Simulation summary

According to ωB97M-V without VV10//ωB97X-D3(BJ), gaseous Pd(PF3)2 (name: bis(trifluorophosphine)palladium) (remark: not checked against measurements) has a mean electronic polarisability at zero frequency of 12.2 Å^3.
At the BEEF-vdW on rescaled rev-vdW-DF2 geometries level, subsurface interstitial H under the Si-terminated C54-TiSi2(111) surface (axes a < b < c, the most weakly bound atom of an adsorbed layer of 10.3 H atoms/nm² (7 per cell), with the others left on the surface, most stable site 2.15 to 4.3 Å deep) (remark: the same calculation in rev-vdW-DF2 missed its lab check on pure metals; the clean surface is partly reconstructed; the layer reconstructs the surface, and other reconstructions may be lower) shows an energy relative to adsorbed H of 0.64 eV.
According to PBE0-D3(BJ)//ωB97X-D3(BJ), the electron-impact fragmentation of SnH(NH2)3 gas into the positive ion SnH(NH2)2⁺ and the negative ion NH2⁻ (remark: not checked against measurements) has a thermodynamic threshold energy at 0 K of 9.11 eV.
According to PBEsol, β-WB in Cmcm (remark: not checked against measurements) has an areal ballistic conductance for transport normal to the (001) plane of 1.25 ×10¹⁵ S/m², an areal ballistic conductance for transport normal to the (100) plane of 0.971 ×10¹⁵ S/m², an areal ballistic conductance for transport normal to the (010) plane of 1.02 ×10¹⁵ S/m², an areal ballistic conductance for transport normal to the (110) plane of 0.988 ×10¹⁵ S/m², an areal ballistic conductance for transport normal to the (101) plane of 1.09 ×10¹⁵ S/m² and an areal ballistic conductance for transport normal to the (011) plane of 1.21 ×10¹⁵ S/m².
At the harmonic transition-state theory on RPBE//rev-vdW-DF2 level, the reaction cyclo[C(CH2CH3)CH2CH2CHCH]* → EtCpH* + H* on Ru(10-15) (EtCpH: 1-ethylcyclopentadiene) shows a log10 k_fwd (s⁻¹) at 200 °C of 12.2, a log10 k_fwd (s⁻¹) at 300 °C of 12.3, a log10 k_fwd (s⁻¹) at 400 °C of 12.5 and a log₁₀(k_−1/s⁻¹), reverse step, per site with θ = 1 for each reacting adsorbate, T = 300 °C of 8.3.
At the transition-state theory on RPBE with r2SCAN+rVV10's prefactor level, an isolated aluminum adatom at a B step on Al(111) (remark: the same calculation in r2SCAN+rVV10 missed its lab check on barriers) shows a step-edge diffusion hop rate per path along the lower side of the step at 25 °C of 1.2e+06 s⁻¹, a step-edge diffusion hop rate per path along the lower side of the step at 100 °C of 2.5e+07 s⁻¹, a step-edge diffusion hop rate per path along the lower side of the step at 250 °C of 7.8e+08 s⁻¹ and a step-edge diffusion hop rate per path along the lower side of the step at 400 °C of 5.2e+09 s⁻¹.
According to r2SCAN ΔSCF on r2SCAN+rVV10 geometries, a C atom (in C5MoO5; bonded to O and Mo; one of 5 alike) of reacted Mo(CO)6 (split into C5MoO5 (on Al and Ni) and CO (on Ni)) on clean (110) surface of NiAl (θ = 1.08 nm⁻²) (remark: not checked against measurements; other products may be lower) has a C 1s core-level shift (work function of the adsorbate-free surface added) with respect to C bound to O and Mo in gaseous molybdenum hexacarbonyl of -2.46 eV, an initial-state part of the C 1s shift (relative to C bonded to O and Mo in gaseous hexacarbonylmolybdenum, after adding the adsorbate-free surface's work function) of 0.05 eV and a final-state (screening) part of the C 1s shift (relative to C bonded to O and Mo in gaseous hexacarbonylmolybdenum, after adding the adsorbate-free surface's work function) of -2.51 eV.
At the ωB97X-D3(BJ) level, the transition state of the gas-phase reaction HfCpCl3 + cyclo[OSiH2OSiH2OSiH2] → Hf(OSiH2OSiH2OSiH2Cl)CpCl2 (singlet path; second reactant: a molecular model of a siloxane ring of three Si; surface modeled: silica) shows a r_Si–Cl (forming bond) of 2.32 Å and a Mayer bond order between the bond-forming Si and Cl atoms of 0.69.
According to r2SCAN-D4//ωB97X-D3(BJ), the dissociative attachment process e + TeCl2 → Cl + TeCl⁻ in the gas phase (remark: not checked against measurements) has a thermodynamic threshold energy at 0 K of 0.32 eV.
According to LDA, wurtzite-type AlN containing Zr at 6.25% of cation sites and charge-balancing cation vacancies at 2.08% of cation sites ((0001) film, biaxial strain ε = +2%, one Al44Zr3N48 quasirandom cell, no domain walls) (remark: not checked against measurements) has an elastic stiffness constant C11 of 330 GPa, an elastic stiffness constant C12 of 123 GPa, an elastic stiffness constant C13 of 116 GPa, an elastic stiffness constant C33 of 247 GPa and an elastic stiffness constant C44 of 117 GPa.
At the PBEsol + Boltzmann transport level, Ru2NbAl in Fm-3m (remark: the same calculation in r2SCAN missed its lab check; it has a gap in HSE06, so may be no metal) shows a phonon-limited electrical resistivity at 295 K of 27.3 uOhm cm, a phonon-limited electrical resistivity at 373 K of 34.4 uOhm cm and a phonon-limited electrical resistivity at 673 K of 56.1 uOhm cm.
At the transition-state theory with Eckart tunneling on PBE0-D3(BJ)//ωB97X-D3(BJ) level, the gas-phase silylation Ni(CH2CHCH2)Cp + SiH2Cl2 → Ni(SiHCl2)Cp + CH3CHCH2 (remark: not checked against measurements; part of the path wasn't followed, so the barrier may be higher) shows a log10 k at 100 °C (high-pressure limit, k in cm³ molecule⁻¹ s⁻¹) of -21.4, a log10 k at 200 °C (high-pressure limit, k in cm³ molecule⁻¹ s⁻¹) of -20.0, a log10 k at 300 °C (high-pressure limit, k in cm³ molecule⁻¹ s⁻¹) of -19.1 and a log10 k at 400 °C (high-pressure limit, k in cm³ molecule⁻¹ s⁻¹) of -18.4.
At the HSE06 ΔSCF on r2SCAN geometries level, H at an interstitial site (H_i) in wurtzite AlN (charge -1, atom: Al with 1 H at 1.74 Å and 4 N at 1.91 to 1.98 Å, 1.7 Å from the defect) (remark: such values missed their lab check, which had only other elements) shows an Al 2p BE shift vs. pristine crystal of -0.70 eV.
According to r2SCAN, Re-for-Ta substitution in amorphous Ta2N (averaged over sites) (remark: a learned potential made the glass) has an atoms-in-molecules (AIM) charge on Re of 0.11 e, a volume enclosed by the zero-flux surfaces around Re of 17.3 Å^3, a μ(Re) of 0.0 μB and a shortest interatomic distance from Re of 2.06 Å.
According to r2SCAN+rVV10, monoclinic P21/c HfO2 with 12.5% cation-site Dy doping and 3.12% of O sites vacant for charge compensation (relaxed lattice parameters and positions (zero stress), one Hf28Dy4O62 SQS, no configurational averaging) has an average Born effective charge of Dy of 3.92 e, an average Born effective charge of Hf of 5.07 e and an average Born effective charge of O of -2.54 e.
According to ωB97X-D3(BJ), gaseous ZnMe(hfac)⁻ (doublet, anion of: (hexafluoroacetylacetonato)(methyl)zinc) has a net atomic charge of zinc in the Hirshfeld scheme of 0.51 e, a Hirshfeld charge on the CH₃ ligand of -0.31 e, a Hirshfeld charge on the hexafluoroacetylacetonato ligand of -1.2 e, a net Hirshfeld spin population at the Zn site of 0.01, a spin population on the CH₃ ligand from Hirshfeld analysis of 0.00 and a Hirshfeld spin population on the hexafluoroacetylacetonato ligand of 0.99.